First-principles data

r²SCAN run on an O vacancy near the interface of HfO2 on GaAs(110), 4.2 Å into the amorphous HfO2 from interface 1, the upper (110) face of GaAs against HfO2, at a site bonded to 4 Hf (remark: one site in one model; one charge is only metastable; the glass itself may hold the carrier; a lower electronic state wasn't relaxed; includes a wider rearrangement of the stack; the same calculation in HSE06 missed its lab check) finished: E_t − E_v (-1/-2), GaAs = 1.51 eV
r²SCAN-D4//ωB97X-D3(BJ) run on gas-phase dissociation NiF(iPr-amd) → NiF + iPr-amd, iPr-amd: N,N'-diisopropylacetamidinato (remark: not checked against measurements; an electronic state is unsure) finished: BDE(0 K) = 4.12 eV
optB88-vdW//rev-vdW-DF2 run on cyclo[C(CH3)(SiCl3)CHCHCHCH] adsorbate on the Sc/Si-terminated (010) surface of ScSi (axis setting c < a < b) (remark: the same calculation in rev-vdW-DF2 missed its lab check on binding energies; some starts fell apart, so it may be short-lived) finished: harmonic Gibbs free energy of adsorption at 10 Pa and 200 °C = -0.22 eV, harmonic Gibbs free energy of adsorption at 10 Pa and 300 °C = 0.07 eV, harmonic Gibbs free energy of adsorption at 10 Pa and 400 °C = 0.37 eV
optB88-vdW//rev-vdW-DF2 run on reaction Ir(hfac)(CO)2* + O* → Ir(hfac)(CO)* + CO2* on Ir(111) precovered with 5.0 O per nm², 1.61 nm² cell, hfac: hexafluoroacetylacetonate (remark: the same calculation in rev-vdW-DF2 missed its lab check on clean surfaces' barriers; the barrier may be far too high, as the path may not begin at the reactant's lowest pose; the barrier may be too low, as DFT didn't follow the whole path; DFT didn't follow the whole path) finished: reaction barrier referenced to the separately adsorbed reactants = 2.15 eV
r²SCAN run on amorphous In-Zn mixed oxide with a molar In-to-Zn ratio of 2:1, O atom (bonded to 1 In and 3 Zn; 2.56 Å from the defect) at interstitial H (charge -1; as H on metal; nearest metals Zn at 2.0 Å, In at 2.0 Å, Zn at 2.0 Å, Zn at 2.3 Å and Zn at 3.1 Å) (remark: not checked against measurements; a learned potential made the glass; it may ionize in a larger cell; usually not the lowest form at this charge; without the cell's charged background, about 0.2 eV higher per unit of positive charge; with the core hole its sign may differ) finished: initial-state O 1s binding energy relative to the average for oxygen in the defect-free film = -0.18 eV, ΔE_B(O 1s, initial state) with respect to the same site in the defect-free cell = -0.09 eV
r²SCAN+rVV10 run on polar orthorhombic (Pca21) ZrO2, (011)-oriented film under +1% epitaxial (biaxial) strain, coherent switching in which polar and spacer layers interchange (remark: not checked against measurements) finished: polarization reversal barrier = 44.1 meV per formula unit, spontaneous polarization P_s (half the switched charge along c) = 51.0 μC/cm², spontaneous polarization P_s perpendicular to the film plane = 35.6 μC/cm²
r²SCAN run on monoclinic HfO2 [P21/c], Ca on Hf's site next to a vacancy of O, charge -2, on the O site with 3 Hf at 2.04 to 2.14 Å (remark: the vacancy's electrons may be shared out unevenly) finished: Bader charge of one O atom 4.0 Å from the defect center = -1.36 e
GGA-PBEsol run on a-InGaZnO4 with 6.9 surface OH sites per nm², band of the O-H stretch of OH bonded to Ga (mixed with the O-H stretch of OH bonded to In and Zr; one mode per cell) at the reacting site after the step O-ZrCl3* + H2O → O-ZrCl2(OH)* + HCl (earlier: ZrCl4 binds at O-H and loses Cl as HCl), slab model with a cell area of 1.2 nm² (remark: such values missed their lab check in r2SCAN+rVV10; one small patch, and a learned potential made the glass; other bonds also changed, which the equation doesn't show; the product may have lower forms) finished: harmonic frequency = 3716 cm-1
r²SCAN run on amorphous In-Zn oxide (In:Zn = 1:3), O atom (neighbours Zn at 1.92 Å (which has 4 O), Zn at 1.98 Å (4 O), Zn at 2.04 Å (4 O), Zn at 2.14 Å (4 O); 2.38 Å from the defect) at an O vacancy holding two H (charge 0; as two H on metals; the missing O was bonded to 4 Zn; nearest metals Zn at 1.7 Å, Zn at 2.0 Å, Zn at 2.5 Å, Zn at 3.1 Å and Zn at 3.4 Å) (remark: such values missed their lab check; a learned potential made the glass; includes a lasting rearrangement of the glass; the sign means little, as η is near 1) finished: ¹⁷O quadrupole coupling constant (C_Q) = -2.75 MHz, η_Q = 0.99
HSE06+D3(BJ) run on interstitial hydrogen near the interface between amorphous SiO2 and monolayer MoS2, 0.4 Å into the monolayer MoS2 from interface 1, bonded to 1 O at charge +1, bonded to 1 S at charge -1, Fermi level at the VBM of monolayer MoS2, against H2 molecules (remark: one site in one model; not checked against measurements) finished: formation energy for a defect charge of 0 = 1.43 eV, formation energy for a defect charge of -1 = 3.31 eV
r²SCAN+rVV10//rev-vdW-DF2 run on the reaction Co(acac)2* → Co(CH3C(O)CHC(CH2)O)(acac)* + H* on Co/Si-terminated CoSi(100) precovered with 2.6 N(CH3)2 per nm², 1.56 nm² cell, acac: acetylacetonate (remark: the same calculation in rev-vdW-DF2 missed its lab check on clean surfaces' barriers; the slab's lower magnetic state isn't used; may be off by tenths of an eV, from the treatment of spin; may be bound too weakly, as this method favours another spin) finished: transition-state energy relative to that on the clean surface, both referenced to the gas phase = 1.86 eV
RPBE//rev-vdW-DF2 run on Al(C2H5)3 adsorbed on Al-terminated Al3Ta(110) precovered with 5.0 C2H5 per nm², 1.4 nm² cell (remark: the same calculation in rev-vdW-DF2 missed its lab check on clean surfaces; it may split as it lands) finished: ΔE_ads (negative for stable adsorption) = 0.29 eV
r²SCAN run on amorphous In-Zn oxide (In:Zn = 1:2), O atom (bonded to 4 Zn; 3.29 Å from the defect) at an O vacancy holding one H (charge -1; as H on metal; the missing O was bonded to 2 In and 2 Zn; nearest metals Zn at 1.9 Å, In at 2.1 Å, In at 2.3 Å, Zn at 2.7 Å and Zn at 3.2 Å) (remark: not checked against measurements; a learned potential made the glass; it may ionize in a larger cell; metals trap two of the electrons, and in HSE06 such forms are almost never as stable as charge +1; without the cell's charged background, about 0.2 eV higher per unit of positive charge; with the core hole its sign may differ) finished: initial-state O 1s binding energy relative to the average for oxygen in the defect-free film = -0.11 eV, ΔE_B(O 1s, initial state) with respect to the same site in the defect-free cell = 0.07 eV
PBEsol at r²SCAN's lattice run on cubic MgO [Fm-3m], B-N pair (B_{Mg}–N_{O}), charge state 0, Cs symmetry finished: d(B–N) at the defect = 1.418 Å
r²SCAN ΔSCF on r²SCAN+rVV10 geometries run on pristine p(2×2)-reconstructed Ge(100) with buckled dimers, N atom (bonded to 2 C and Ti, and to Ge of the surface; one of 2 alike) of intact adsorbed Ti(NMe2)4, 0.78 nm⁻² coverage (remark: not checked against measurements) finished: ΔE_B(N 1s) relative to N bound to 2 C and Ti in TDMAT vapor = 0.80 eV, initial-state part of the N 1s shift (relative to N bonded to 2 C and Ti in gaseous Ti(NMe2)4) = 2.70 eV, final-state (screening) part of the N 1s shift (relative to N bonded to 2 C and Ti in gaseous Ti(NMe2)4) = -1.90 eV
rev-vdW-DF2 with HSE06 band edges run on Ga3AlP4 [P-43m], Sn on P's site, an ordered alloy, with the pure elements as reservoirs (remark: not checked against measurements) finished: midgap formation energy = 2.33 eV, most stable charge state with the Fermi level at midgap = -1 e
r²SCAN+rVV10 run on Co₁ on 1.5% biaxially strained (tensile) monolayer WSe2 (remark: the adatom is metastable, as it's lower once it enters or rearranges the surface) finished: adatom–Se bond length (shortest) at the most stable site = 2.22 Å, Δz from the clean surface's topmost atom, at the most stable binding site = 0.95 Å, net atomic charge from Bader analysis at the most stable site = 0.35 e, adatom spin moment magnitude (Hirshfeld) at the preferred adsorption site = 1.20 μ_B
HISS run on (V_N + O) near the interface of Al0.25Ga0.75N(0001) with overlying Al2O3, at a depth of 1.5 Å in Al0.25Ga0.75N, measured from interface 1 between its Ga face (0001) and Al2O3 (remark: one site in one model; one charge is only metastable; the same calculation in HSE06 missed its lab check) finished: E_t − E_v (+1/0), Al0.25Ga0.75N = 4.73 eV
RPBE//rev-vdW-DF2 run on Ti(N(CH3)2)2Cl2 adsorbed on Al-terminated Al3Ti(110) precovered with 7.1 CH3 per nm², periodic surface cell of 1.4 square nanometres (remark: the same calculation in rev-vdW-DF2 missed its lab check on clean surfaces; an adsorbed state may be short-lived; the layer has a lower arrangement that the search missed; the layer is metastable) finished: ΔE_ads (negative for stable adsorption) = 0.20 eV
r²SCAN+rVV10 run on free-standing (-111) slab of monoclinic (P21/c) ZrO2 with 6 cation layers, bare, doped with 1 Ta for Zr and 1 N for O per 44 Å² cell, dopants in the middle layers (remark: not checked against measurements) finished: shortest Ta–N distance = 1.99 Å, mean bond-vector change far from the dopant atoms = 0.01 Å
r²SCAN run on O_i point defect near the interface of a-HfO2 on a-In3GaZn2O8, a-HfO2, 1.4 Å from interface 2, neighbours 2 Hf + 1 O at q = 0, 2 Hf + 1 Zn at q = -2 (remark: one site in one model; shallow levels aren't counted; the defect moves or rebonds away from this site) finished: lowest-formation-energy charge state with the Fermi level at the valence band edge of amorphous In3GaZn2O8 = 0.00 e, q at E_F = E_CBM of amorphous In3GaZn2O8 = -2 e
harmonic transition-state theory on optB88-vdW//rev-vdW-DF2 run on HCOOH* → HCOO* + H* on Ru(10-15) precovered with 1.2 dmpd nm⁻², 1.69 nm² cell, dmpd: 2,4-dimethylpentadienyl (remark: the same calculation in rev-vdW-DF2 missed its lab check on clean surfaces' barriers; any barrier to entering the layer is left out) finished: log10 of the reactive uptake coefficient at 300 °C, excluding site blocking by the layer = 0.0
r²SCAN+rVV10 run on clean (0001) face of α-phase Al2O3, band of the symmetric Si-C stretch of CH3 bonded to Si (one mode per cell) at the reacting site after the step SiMe2(NMe2)2 → SiMe2(NMe2)* + NMe2*, slab model with a cell area of 1.4 nm² (remark: not checked against measurements; other bonds also changed, which the equation doesn't show; the product may have lower forms) finished: IR band intensity per simulation cell (electric field along the surface normal) = 6.4 km/mol
HSE06-D3(BJ)//r²SCAN+rVV10 with a ωB97M-V cluster correction run on H/Si(100)-(2×1) with one H at each end of every dimer, reaction Si-H* + Al(NMe2)3 → Si-Al(NMe2)2* + HNMe2 (ligand exchange on a hydrogen-ended surface), computational cell spanning 1.18 nm^2 (remark: not checked against measurements) finished: pre-reaction adsorption energy (negative = energetically favorable) = -0.71 eV, E(separated products) − E(separated reactants) = 0.01 eV, reaction energy ΔE_r before product desorption, referenced to the separated reactants = -1.42 eV, energy required to desorb the gaseous product = 1.43 eV
DD-r²SCAN run on 4H-CSi, C-Mg pair (C_{Si}–Mg_{Si}), Si h site and Si k site, spin polarization 2 μB at q=0, 1 μB at q=-1, metastable atomic arrangement at q=-1 (remark: the spin is unsure) finished: (0/−) defect level above the top of the valence band = 0.89 eV, (0/−) defect level below the bottom of the conduction band = 2.61 eV
harmonic transition-state theory on RPBE//rev-vdW-DF2 run on the reaction Al(N(CH3)2)2Cl* → Al(N(CH3)2)2* + Cl* on Al-terminated Ni2Al3(10-11) finished: log10(k_f/s⁻¹) at 200 °C = 6.9, log10(k_f/s⁻¹) at 300 °C = 8.2, log10(k_f/s⁻¹) at 400 °C = 9.2, log₁₀(k_−1/s⁻¹), reverse step, per site with θ = 1 for each reacting adsorbate, T = 300 °C = 10.4, reactive sticking coefficient at 300 °C (log10) = 0.0
LAK on r²SCAN geometries run on non-crystalline In–Ga–Zn oxide with [In]:[Ga]:[Zn] = 1:3:2, O atom (bonded to 2 Ga and 1 Zn; 3.98 Å from the defect) at an O vacancy holding two H (charge +2; as one H on metal and a hydroxyl; the missing O was bonded to 1 Ga and 3 Zn; nearest metals Zn at 1.8 Å, Zn at 1.9 Å, Ga at 2.2 Å, Zn at 2.9 Å and Ga at 3.3 Å) (remark: such values missed their lab check; a learned potential made the glass) finished: ¹⁷O quadrupole coupling constant (C_Q) = 5.07 MHz
binary-encounter-Bethe (BEB) theory on G0W0 levels//ωB97X-D3(BJ) run on gaseous Pt(OH)2, name: dihydroxoplatinum (remark: not checked against measurements; a ground state's spin is unsure) finished: electron-impact TICS at 70 eV = 10.7 Å², electron-impact TICS at 100 eV = 10.7 Å², electron-impact TICS at 200 eV = 8.97 Å², electron-impact TICS at 500 eV = 5.51 Å², electron-impact TICS at 1000 eV = 3.40 Å²
r²SCAN run on amorphous In-Ga mixed oxide with a molar In-to-Ga ratio of 1:1, O atom (bonded to 2 In and 1 Ga; 3.55 Å from the defect) at an O vacancy with one H 4.3 Å away (charge -1; as H on metal; the missing O was bonded to 1 In and 2 Ga; the metals nearest to the vacant site are Ga at 1.6 Å, Ga at 1.7 Å, In at 1.8 Å, Ga at 2.7 Å and Ga at 4.2 Å) (remark: such values missed their lab check; a learned potential made the glass; metals trap two of the electrons, and in HSE06 such forms are almost never as stable as charge +1) finished: ¹⁷O quadrupole coupling constant (C_Q) = 4.89 MHz, η_Q = 0.56
HISS + one-dimensional multiphonon theory with HSE06 coupling run on β-Ga2O3, vacancy-H pair (V_{Ga}–H_{i}), at the Ga site with 4 O neighbors (average distance 1.84 Å), spin moment 2 μB in the 0 charge state and 1 μB in the -1 charge state, with the 0 charge state in a metastable structure (remark: one charge is never the lowest (negative U); the spin is unsure; the host also self-traps holes; from an extrapolated curve; near or past the s-wave limit, so it only shows fast capture; such values missed their lab check badly, and real capture can be far faster) finished: direct nonradiative multiphonon hole capture cross section at T = 300 K, initial charge state -1 = 5.5e-14 cm²
RPBE ΔSCF on r²SCAN+rVV10 geometries run on bare Co(0001), surface Co atom (bonded to H and 9 Co, and to Si of the adsorbate; 0.1 Å above the adsorbate-free surface's top heavy atom; one of 3 alike) beside reacted SiH3Cl (split into ClH2Si (on Co) and H (on Co)), coverage 1.19 per nm² (remark: its lab check passed, but had no case like this; other products may be lower; about the mean of a spin-split line) finished: XPS chemical shift of Co 2p3/2 from the substrate component = 0.03 eV
r²SCAN run on cubic AlRh [Pm-3m], In at the Rh position (remark: not checked against measurements; may not be converged with the cell's size) finished: heat of solution of indium (references: bulk In and bulk Rh) = 4.53 eV